Experimentally, TiS2 (CdI2 type, P-3m1) has a cohesive energy of 326.2 kcal/mol. Experimentally, TiS2 (P-3m1) has a density of 3.28 g/cm³. Calculations on cubic titanium disulfide with r2SCAN meta-GGA yield a theoretical density of 3.15 g/cm³, a decomposition energy (negative if stable) of 17 meV per atom, a cohesive energy per atom of 5.01 eV atom⁻¹ and a N(EF) of 0.03 per eV per atom.

With r2SCAN meta-GGA, we obtain for Pd₆Te (R3̄m, no. 166) a theoretical density of 11.43 g/cm³, a decomposition energy (negative if stable) of 43 meV per atom, a cohesive energy per atom of 3.97 eV atom⁻¹ and a N(EF) of 0.67 per eV per atom.

Calculations on Eu₅Nb₄O₁₅ (P3̄m1, no. 164) with r2SCAN meta-GGA yield a theoretical density of 7.24 g/cm³, a decomposition energy (negative if stable) of 16 meV per atom, a cohesive energy per atom of 6.48 eV atom⁻¹ and a N(EF) of 0.42 per eV per atom.

With r2SCAN meta-GGA, we obtain for AlNb₃O₉ (C2/c, no. 15) a theoretical density of 3.73 g/cm³, a decomposition energy (negative if stable) of 155 meV per atom and a cohesive energy per atom of 6.55 eV atom⁻¹.

Calculations on MgMn₂ (P6₃/mmc, no. 194) with r2SCAN meta-GGA yield a theoretical density of 4.40 g/cm³, a decomposition energy (negative if stable) of 42 meV per atom, a cohesive energy per atom of 2.69 eV atom⁻¹ and a N(EF) of 0.55 per eV per atom.

Experiment gives Na3AlH6 (P21/c) a density of 1.45 g/cm³. With r²SCAN+rVV10, we obtain for α-sodium aluminum hexahydride a theoretical density of 1.55 g/cm³, a decomposition energy (negative if stable) of -13 meV per atom and a cohesive energy per atom of 2.40 eV atom⁻¹.

Calculations on Mn₄FeCo₃ (Immm, no. 71) with r2SCAN meta-GGA yield a theoretical density of 7.76 g/cm³, a decomposition energy (negative if stable) of 58 meV per atom, a cohesive energy per atom of 4.14 eV atom⁻¹ and a N(EF) of 0.25 per eV per atom.

Calculations on ordered Mg₀.₅Hg₀.₅Te (R3m, no. 160) with r²SCAN+rVV10 yield a theoretical density of 5.86 g/cm³, a decomposition energy (negative if stable) of 11 meV per atom and a cohesive energy per atom of 2.48 eV atom⁻¹.

With r2SCAN meta-GGA, we obtain for MnPt7Ge2 (I4/mmm) a theoretical density of 16.29 g/cm³, a decomposition energy (negative if stable) of 3 meV per atom, a cohesive energy per atom of 5.53 eV atom⁻¹ and a N(EF) of 0.41 per eV per atom.

Calculations on LaNi₂P₂ (I4/mmm, no. 139) with r2SCAN meta-GGA yield a theoretical density of 6.60 g/cm³, a decomposition energy (negative if stable) of 14 meV per atom, a cohesive energy per atom of 5.06 eV atom⁻¹ and a N(EF) of 0.61 per eV per atom.

Calculations on Mg2Ga2Ti2O9 (P-3c1) (no spin) with r²SCAN+U+rVV10 yield a theoretical density of 4.73 g/cm³.

With r²SCAN+U+rVV10, we obtain for YVO3 (Pnma) a theoretical density of 5.57 g/cm³ and a decomposition energy (negative if stable) of -62 meV per atom.

When Ca2Al2O5 (Ima2) is measured, the density is 3480 kg/m³ (orthorhombic, prepared at 2500 MPa, X-ray density). With r2SCAN meta-GGA, we obtain for brownmillerite-type dicalcium aluminate a theoretical density of 3.50 g/cm³, a decomposition energy (negative if stable) of -1 meV per atom and a cohesive energy per atom of 6.15 eV atom⁻¹.

Calculations on Ag₂CdSiTe₃Se (Cm, no. 8) with r²SCAN+rVV10 yield a theoretical density of 5.77 g/cm³, a decomposition energy (negative if stable) of 41 meV per atom and a cohesive energy per atom of 3.07 eV atom⁻¹.

With r2SCAN meta-GGA, we obtain for ErHf₂Sn (Cmcm, no. 63) a theoretical density of 10.78 g/cm³, a decomposition energy (negative if stable) of -42 meV per atom and a N(EF) of 0.60 per eV per atom.

Calculations on CeFe₃B₂ (Cmmm, no. 65) with r2SCAN meta-GGA yield a theoretical density of 7.90 g/cm³, a decomposition energy (negative if stable) of 100 meV per atom, a cohesive energy per atom of 5.24 eV atom⁻¹ and a N(EF) of 0.60 per eV per atom.

With revTPSS, we obtain for ordered Zr₀.₅Ti₁.₅C (P3̄m1, no. 164) a theoretical density of 5.08 g/cm³ and a N(EF) of 0.67 per eV per atom.

With r2SCAN meta-GGA, we obtain for Fe₈Co (I4/mmm, no. 139) a theoretical density of 8.05 g/cm³, a decomposition energy (negative if stable) of 1 meV per atom, a cohesive energy per atom of 4.73 eV atom⁻¹ and a N(EF) of 0.70 per eV per atom.

In experiments on K3Sb (Fm-3m), the density is 2.59 g/cm³ (cubic, BiF3 type, X-ray density). Calculations on cubic potassium antimonide with r2SCAN meta-GGA yield a theoretical density of 2.63 g/cm³, a decomposition energy (negative if stable) of 15 meV per atom and a cohesive energy per atom of 1.82 eV atom⁻¹.

With r2SCAN meta-GGA, we obtain for ZnGa₂SiP₄ (I4̄2m, no. 121) a theoretical density of 3.78 g/cm³, a decomposition energy (negative if stable) of 1 meV per atom and a cohesive energy per atom of 3.63 eV atom⁻¹.

With r2SCAN meta-GGA, we obtain for YCoGa3Ge (I4/mmm) a theoretical density of 7.03 g/cm³, a decomposition energy (negative if stable) of 139 meV per atom, a cohesive energy per atom of 3.90 eV atom⁻¹ and a N(EF) of 0.35 per eV per atom.

Calculations on Hf4CN3 (R-3m) with DFT (PBEsol) yield a theoretical density of 13.70 g/cm³, a decomposition energy (negative if stable) of 16 meV per atom and a N(EF) of 0.27 per eV per atom.

Calculations on SrMg₂O₃ (Cmc2₁, no. 36) with r2SCAN meta-GGA yield a theoretical density of 3.57 g/cm³ and a cohesive energy per atom of 5.14 eV atom⁻¹.

With r2SCAN meta-GGA, we obtain for Np2O2S (P-3m1) a theoretical density of 9.79 g/cm³, a decomposition energy (negative if stable) of -111 meV per atom and a cohesive energy per atom of 6.62 eV atom⁻¹.